First-principles data

Task: estimate the r2SCAN+rVV10 result for Mo(100) + 2.5 Br/nm² (adsorbed on the bare surface) (0.79 nm² cell) (remark: r2SCAN+rVV10's magnetism here may be an artefact).
Answer: number of broken back bonds per cell 0

Task: estimate the HSE06 result for germanium at the silicon position next to a silicon-on-nitrogen antisite defect (Ge_Si–Si_N) in β-Si3N4 (charge +2, spin 1/2, on the N site with 3 Si at a mean 1.74 Å, about Cs symmetry, nucleus: Si with 4 N at 1.73 to 1.74 Å, 4.81 Å from the atom with the most spin, mean of 2 alike) (remark: the isotropic part lacks core polarization).
Answer: ²⁹Si principal hyperfine coupling constant (smallest in magnitude) -13.6 MHz, intermediate-magnitude principal value of the ²⁹Si hyperfine tensor -13.8 MHz and largest-magnitude principal component of A(²⁹Si) -17.7 MHz

Q: What does LAK on r2SCAN geometries give for an O atom (bonded to 4 In; 3.07 Å from the defect) at interstitial H (charge -1; as H on metal; nearest metals In at 2.0 Å, In at 2.1 Å, In at 2.4 Å, In at 2.8 Å and In at 3.3 Å) in amorphous In2O3 (remark: such values missed their lab check; a learned potential made the glass; usually not the lowest form at this charge)?
A: The ¹⁷O C_Q is -1.67 MHz.

Task: estimate the r2SCAN result for an O atom (bonded to 1 In, 1 Ga and 1 Zn; 3.62 Å from the defect) at two interstitial H from a split H2 (charge 0; as one H on metal and a hydroxyl; the metals nearest to either H are Zn at 1.6 Å, Zn at 2.5 Å, In at 2.6 Å, In at 2.6 Å and In at 2.8 Å) in amorphous indium gallium zinc oxide with an atomic ratio of In:Ga:Zn = 1:1:2 (remark: not checked against measurements; a learned potential made the glass; with the core hole its sign may differ).
Answer: O 1s BE shift (initial state only) vs. mean O BE of the defect-free film -0.01 eV and initial-state ΔBE(O 1s) vs. the same atom without the defect 0.15 eV

Task: estimate the rev-vdW-DF2 result for an ordered monolayer of the carboxylic acid C13H10O2 (R-COOH → RCOO* + H*, R = biphenyl-4-yl, H* on a surface anion) on bare (10-10)-oriented GaN surface (2.43 molecules per nm², 2 per cell).
Answer: mean molecule–substrate bond count 2 per molecule and average length of the bonds between the molecule's oxygen and surface gallium 1.99 Å

Task: estimate the PBEsol on r2SCAN geometries result for antimony diffusing interstitially in V2N [P-31m, trigonal] (remark: not checked against measurements).
Answer: barrier to migration parallel to the (001) plane 2.51 eV, upper-bound activation energy for migration in three dimensions 3.29 eV and formation energy of the highest transition state for Sb migration, referenced to bulk Sb 9.64 eV

Q: What does LAK on r2SCAN geometries give for an O atom (bonded to 1 In and 2 Ga; 3.82 Å from the defect) at interstitial H (charge -1; as H on metal; nearest metals Ga at 1.9 Å, Ga at 2.0 Å, In at 2.0 Å, Zn at 2.6 Å and In at 3.3 Å) in amorphous In-Ga-Zn oxide (In:Ga:Zn = 2:3:1) (remark: such values missed their lab check; a learned potential made the glass; usually not the lowest form at this charge)?
A: The ¹⁷O C_Q is 3.66 MHz.

Q: What does LAK on r2SCAN geometries give for an In atom (bonded to 6 O at 2.10 to 2.56 Å) in amorphous InGaO_x (In/Ga = 3/1) (defect-free, quenched sample 5) (remark: such values missed their lab check, which had only other elements; a learned potential made the glass)?
A: The ¹¹⁵In C_Q is 312 MHz.

Task: estimate the HSE06 result for cadmium at the silicon position (Cd_Si) in 4H-SiC (4H polytype, charge 0, spin 1, on the hexagonal site of Si, about Cs symmetry, nucleus: C with 3 Si at 1.84 to 1.86 Å and 1 Cd at 2.20 Å, with the most spin, mean of 3 alike).
Answer: isotropic ¹³C hyperfine coupling constant 17.6 MHz, b(¹³C) (where A∥ = a + 2b) 19.1 MHz, ∫(ρ↑ − ρ↓) dV over the atom's Voronoi cell 0.412 electrons, l = 0 projected spin population in the atom's PAW sphere 0.012 electrons and p-projected spin magnetization within the atom's PAW sphere 0.224 electrons

Q: What does HSE06//r2SCAN+rVV10 give for a single Co atom adsorbed on clean InP(110) (remark: the same calculation in r2SCAN+rVV10 missed its lab check on barriers; the adatom is metastable, as it's lower once it enters or rearranges the surface; it may sink or react before it hops; it lies within the top layers, so is no ordinary adatom; assumes that the spin changes freely along the path)?
A: The activation energy for adatom hopping along the easiest direction is 0.185 eV and the activation energy for surface diffusion by hopping, second-lowest-barrier direction is 0.641 eV.

Task: estimate the LAK on r2SCAN geometries result for a Zn atom (bonded to 4 O at 1.92 to 2.24 Å) in amorphous indium gallium zinc oxide with an atomic ratio of In:Ga:Zn = 1:4:1 (defect-free, quenched sample 6) (remark: such values missed their lab check; a learned potential made the glass).
Answer: C_Q (e²qQ/h) of ⁶⁷Zn 48.5 MHz

Task: estimate the HSE06 result for palladium at the titanium position (Pd_Ti) in rutile (TiO2) (charge +1, spin 1/2, about C1 symmetry, nucleus: O with 3 Ti at 1.92 to 2.05 Å, 2.76 Å from the atom with the most spin, mean of 2 alike) (remark: a lower, rearranged state exists).
Answer: ¹⁷O A-tensor eigenvalue of smallest magnitude 0.57 MHz, ¹⁷O principal hyperfine coupling constant (middle by magnitude) 0.66 MHz, ¹⁷O A-tensor eigenvalue of largest magnitude -9.92 MHz and core-polarisation term of the isotropic ¹⁷O HFCC 2.81 MHz